Within OFR2, the I$_\text{Te}$ defect (site 2 of 2) in mitrofanovite Pt$_3$Te$_4$ (1 out of 16) is found to have a density of states N(E) averaged over approximately E$_F$ ± 0.4 eV of 0.350 states/eV per atom.

Within TASK, Fe$_2$O$_6$ScSn (R3, No. 146) is found to have a density of states N(E) averaged over approximately E$_F$ ± 0.4 eV of 0.458 states/eV per atom, an electron spin polarization in an energy window around E$_F$ of -30.80 % and a largest local spin magnetic moment μ$_{spin}$ of 3.984 μB.

Within HSE06 hybrid DFT, potassium-site rubidium in monoclinic H3KO2 (P2_1/c) (1 out of 8) (remark: doubtful: the cell isn't fully relaxed) is found to have a substitution energy of 0.1 eV.

Within HISS+SOC, AlBiTe$_3$(001) (P2$_1$/m, No. 11) (slab thickness = 21.4 Å) is found to have a theoretical lowest direct bandgap of 0.246 eV.

Within DD-r2SCANH, AsFO (P2$_1$/c, No. 14) is found to have a theoretical widest gap in the density of states around E$_F$ of 7.123 eV and a theoretical energy of the lowest unoccupied state relative to the highest occupied state of 7.123 eV.

Ga$_3$GeMn$_8$ (Amm2, No. 38) was studied in optPBE-vdW, where its net magnetization equals 2.0 μB per atom.

Within LDA (VWN), Al$_5$Ta$_4$(110) (I4/mmm, No. 139) (slab thickness = 12.5 Å) is found to have a density of states N(E) averaged over approximately E$_F$ ± 0.2 eV of 0.534 states/eV per atom.

Cu$_5$Ni$_7$ (Pmm2, No. 25) was studied in GGA-PBEsol, where its net magnetization equals 0.2 μB per atom.

The (311) surface of L12 MnNi3 (Pm-3m) (5.3 Å film) was studied in r2SCAN meta-GGA, where its density of states N(E) averaged over approximately E$_F$ ± 0.2 eV equals 0.678 states/eV per atom, its electron spin polarization in an energy window around E$_F$ equals -55.09 % and its largest local spin magnetic moment μ$_{spin}$ equals 4.088 μB.

Within HISS, AgBr$_3$Mn (C2/m, No. 12) is found to have a theoretical band-gap energy of 3.9 eV.

Within SG4, S$_3$SnSr$_2$(001) (C2/c, No. 15) (slab thickness = 7.9 Å) is found to have an E$_{vac}$ − E$_{CBM}$ of 1.5 eV.

Within GGA-PBEsol, the neutral v$_\text{Nb}$ defect (12-fold site) in Nb$_3$Ru$_4$V (P4/mmm, No. 123) (32-atom cell, μ$_i$ = μ$_i$(pure element)) is found to have a defect formation enthalpy ΔH$_f$ of 2.0 eV.